Calculated properties

1. non-crystalline Ga2O3, Ga atom (bonded to 4 O; to 5 O without the defect; 3.85 Å from the defect) at interstitial H (charge -1; as H on metal; nearest metals Ga at 1.6 Å, Ga at 1.7 Å, Ga at 2.5 Å, Ga at 2.6 Å and Ga at 3.2 Å): DFT-r2SCAN (remark: such values missed their lab check; a learned potential made the glass; usually not the lowest form at this charge) ⁷¹Ga QCC (C_Q) 15.2 MHz, ηQ 0.69
2. low-density amorphous structure of InGaZnO4 at 5.24 grams per cubic centimetre, Zn atom (bonded to 4 O; 2.40 Å from the defect) at interstitial H (charge +1; as a hydroxyl; nearest metals Zn at 2.4 Å, In at 2.6 Å, Zn at 2.6 Å, Zn at 2.8 Å and In at 2.9 Å): DFT-r2SCAN (remark: such values missed their lab check; a learned potential made the glass) nuclear quadrupole coupling constant C_Q of ⁶⁷Zn -27.9 MHz, ηQ 0.47
3. diamond cubic Si (space group Fd-3m), C on Si's site next to Zn on Si's site, charge -1, spin 1/2, about Cs symmetry, nucleus: Zn with 1 C at 2.12 Å and 3 Si at 2.42 to 2.53 Å, part of the defect, 2.51 Å from the atom with the most spin: r2SCAN on HSE06 geometries ⁶⁷Zn quadrupolar coupling constant CQ 27.2 MHz, Voronoi spin population of the atom 0.106 electrons
4. BuSH adsorbed on TiN(111), with a full layer of NH in the places of the next N, coverage 1.08 per nm², intact: r2SCAN+rVV10 (remark: not checked against measurements; an idealized termination) adsorption energy, defined as E(adsorbate/surface) − E(surface) − E(free adsorbate) -0.61 eV
5. H/Ru(0001) (1 ML, fcc hollow), C atom (bonded to 2 C, and to 2 Ru of the surface) of intact adsorbed 3-hexyne, coverage 0.99 per nm²: RPBE ΔSCF on r2SCAN+rVV10 geometries (remark: its lab check passed, but had no case like this; at best metastable, as a reacted form is lower; a bond of the surface opens) BE(C 1s) relative to the Fermi edge with single-line experimental calibration 283.78 eV
6. decomposition of chemisorbed or physisorbed AlH2 to surface-bound AlH and H on Al/Sc-terminated Al3Sc(111): RPBE//rev-vdW-DF2 Ea from the adsorbed reactant 0.42 eV
7. gas-phase dissociative ionization e⁻ + GaCl3(thf) → GaCl3 + THF⁺ + 2 e⁻, thf: tetrahydrofuran: PBE0-D3(BJ)//ωB97X-D3(BJ) (remark: not checked against measurements) thermodynamic energy threshold E_thr at 0 K 10.21 eV
8. B4 zinc(II) oxide, Bi_Zn defect, charge +1, no free-carrier scattering, 1e20 defects/cm³, averaged over directions: r2SCAN + T-matrix and Boltzmann transport (remark: this method missed its lab check on dopants that give free carriers; the defect's scattering is probably a little low) phonon thermal conductivity kph at room temperature for a Casimir length of 20 nm 8.82 W/m-K, phonon thermal conductivity kph at room temperature for a Casimir length of 100 nm 14.5 W/m-K, phonon thermal conductivity kph at room temperature for a Casimir length of 1000 nm 19.1 W/m-K
9. amorphous indium gallium zinc oxide with an atomic ratio of In:Ga:Zn = 4:1:1, In atom (bonded to 5 O at 2.07 to 2.25 Å), defect-free, quenched sample 1: r2SCAN with semicore states (remark: such values missed their lab check, which had only other elements; a learned potential made the glass) ¹¹⁵In quadrupolar coupling constant C_Q -232 MHz
10. Cu_4 on clean MgO(100), unreacted with the surface: HSE06+D3(BJ)//r2SCAN+rVV10 (remark: the same calculation in r2SCAN+rVV10 missed its lab check; the flat form isn't level) energy of the heaped or upright form less the flat-lying form -0.01 eV
11. aqueous conversion of [Bi(NH3)(OH)(H2O)5]²⁺ (distorted pentagonal bipyramidal, singlet) to [Bi(NH3)(OH)(H2O)3]²⁺ (square pyramidal, singlet), balanced by liquid water: ωB97M-V/SMD//B3LYP-D4 with no outer waters (remark: not checked against measurements) ΔG⦵ at 25 °C -9.9 kJ/mol
12. N2H4 on the (0001) face of hydroxylated hexagonal La2O3 with 10.0 OH/nm², coverage 0.83 per nm², intact: rev-vdW-DF2//r2SCAN+rVV10 (remark: not checked against measurements; distant slab atoms move, so it may depend on the cell's size; one of several forms of this termination; the surface is metastable, as it has a lower form; a bond of the surface opens) adsorption energy, defined as E(adsorbate/surface) − E(surface) − E(free adsorbate) -0.89 eV